formula	symmetry	system	theory	remark	average electron effective mass [m_e]
La₄ScIn₃O₁₂	P1̄, #2	-	DFT-PBEsol	-	0.53
Sn₂SiGeO₈	Immm, #71	-	DFT (LDA)	-	0.23
TlGaSeTe	P3m1, #156	nanosheet, 1 monolayer	PBE+D3(BJ)	-	0.14
1T-tin disulfide	-	nanosheet, 3-layer	PBE+D3(BJ)	-	0.39
2H-molybdenum ditelluride	P6₃/mmc, #194	nanosheet, 1 monolayer	DFT (LDA)	doubtful	0.57
Hg2Zn3S4Se	Imm2	-	DFT (LDA)	-	0.07
Cs₂CdCl₃F	I4mm, #107	-	DFT (LDA)	-	0.51
Mg₂PBr	P6̄m2, #187	-	DFT-PBE	-	0.21